Task: estimate the r2SCAN+rVV10 result for AgCdAlTe3 (silver cadmium aluminum telluride) (space group #8).
Answer: magnetic moment 0.00 μB/atom

Q: What does DFT-HSE06 give for AgTl7S8O24F8 (space group #8)?
A: The calculated band gap with spin-orbit coupling is 5.76 eV, the density is 4.66 g/cm³ and the energy above competing phases is 6 meV/atom.

Q: What does DFT-r2SCAN give for Fe2USiC (space group #63)?
A: The largest atomic moment is 1.87 μB, the magnetisation is 0.00 T, the size of the spin polarisation at Fermi level is 0.00 % and the lead of parallel spins over the best other order is -32 meV per magnetic atom.

Task: estimate the DFT-r2SCAN result for the (11-23) surface of V3N2 (vanadium nitride) (space group #167).
Answer: adsorption energy of whole H2O in r2SCAN -1.10 eV

Task: estimate the DFT-r2SCAN result for Fe4CoSi (space group P3m1).
Answer: volume 11.2 Å³/atom

Q: What does DFT-r2SCAN give for BaAg intermetallic (space group #62)?
A: The shear modulus is 12 GPa and the Young's modulus is 30 GPa.

Task: estimate the DFT-r2SCAN result for the (001) surface of Na2Zn3 (space group Immm).
Answer: work function 2.13 eV

Q: What does DFT-HSE06 give for Sc2TeO6 (space group P42/mnm)?
A: The calculated band gap is 4.35 eV.

Task: estimate the DD-RSH-CAM with spin-orbit coupling result for Rb3GeTe3 (space group #15).
Answer: calculated band gap 2.51 eV

Q: What does DFT-r2SCAN give for Pa3Mn2Al3 intermetallic (space group #12)?
A: The formation energy is -0.23 eV/atom.

Task: estimate the DFT-r2SCAN result for NiCu5 (space group Cmmm).
Answer: magnetic moment 0.00 μB/atom

Task: estimate the DFT-r2SCAN result for Pt5Ag6 intermetallic (space group #12).
Answer: bulk modulus 161 GPa

Task: estimate the DFT-r2SCAN result for Hf4Ni4Si7 (space group I4/mmm).
Answer: formation energy -0.75 eV/atom

Task: estimate the DFT-r2SCAN result for Ca7MgTa32O88 (calcium magnesium tantalum oxide) (space group #149).
Answer: density 7.59 g/cm³, energy above competing phases 7 meV/atom and cohesive energy 7.27 eV/atom

Q: What does r2SCAN, against HSE06's band edges give for the C_N defect in Be2GeSiN4 (space group #82)?
A: The defect's donor level, below the conduction-band bottom is 3.89 eV, the defect's acceptor level, above the valence-band top is 1.96 eV and the defect's deepest level, from the nearer band edge is 1.96 eV.

Q: What does HSE06+D3 give for orthorhombic GeS2?
A: The calculated least direct gap is 3.63 eV, the calculated band gap with spin-orbit coupling is 3.56 eV, the density is 3.09 g/cm³ and the energy above competing phases is 12 meV/atom.
Experimentally, it has a density of 2.94 g/cm³ (orthorhombic, 287 K). Experimentally, GeS2 (phase not stated) has a band gap of 3.4 eV.

Q: What does DFT-r2SCAN give for a (211)-oriented A15 AuTa3 surface?
A: The work function is 4.13 eV.

Q: What does DFT-HSE06 give for CeHf3O8 (cerium hafnium oxide) (space group #2)?
A: The calculated least direct gap is 3.94 eV and the calculated band gap with spin-orbit coupling is 3.83 eV.

Q: What does DFT-r2SCAN give for SrSc15Ge32 (strontium scandium germanide) (space group #8)?
A: The formation energy is -0.54 eV/atom.

Q: What does DFT-r2SCAN give for the (041) surface of La3Ni2Si3 (lanthanum nickel silicide) (space group #63) (no spin)?
A: The work function is 3.07 eV.

Q: What does DFT-r2SCAN give for the (20-21) surface of Zr2SiN (space group P63/mmc)?
A: The surface energy is 1.63 J/m2.

Q: What does DFT-r2SCAN give for tongbaite (Cr3C2)?
A: The largest atomic moment is 1.64 μB, the magnetisation is 0.00 T and the size of the spin polarisation at Fermi level is 0.00 %.

Task: estimate the DFT-r2SCAN result for CaIn2O4 (calcium indium oxide) (space group #62).
Answer: volume 12.6 Å³/atom

Task: estimate the DFT-HSE06 result for SnGeO4 (space group #65).
Answer: calculated least direct gap 2.63 eV and calculated band gap with spin-orbit coupling 2.63 eV

Task: estimate the DFT-r2SCAN result for BaAg4As2 (barium silver arsenide) (space group #136).
Answer: shear modulus 28 GPa and Young's modulus 74 GPa

Q: What does DFT-r2SCAN give for V2Fe7 intermetallic (space group #164)?
A: The volume is 12.0 Å³/atom.

Q: What does r2SCAN (on a learned potential's structures, which DFT didn't relax again where its forces were small, with any size correction from that potential's own relaxations) give for perovskite LuLaO3?
A: The migration barrier for O by vacancies along the easiest path is 0.43 eV.

Task: estimate the DFT-r2SCAN result for V5Sb4 (vanadium antimonide) (space group #87).
Answer: shear modulus 39 GPa and Young's modulus 98 GPa

Q: What does DFT-HSE06 give for LaAgO2 (space group R-3m)?
A: The calculated least direct gap is 4.28 eV.

Task: estimate the DFT-r2SCAN result for La3CSb (space group #127).
Answer: density 6.54 g/cm³, energy above competing phases 49 meV/atom, cohesive energy 5.11 eV/atom and states at Fermi level 0.73 per eV per atom

Task: estimate the DFT-HSE06 result for LiSr3TaO6 (lithium strontium tantalum oxide) (space group #167).
Answer: volume 14.1 Å³/atom

Task: estimate the r2SCAN+rVV10 result for Nb3WS8 (space group R3m).
Answer: formation energy -1.13 eV/atom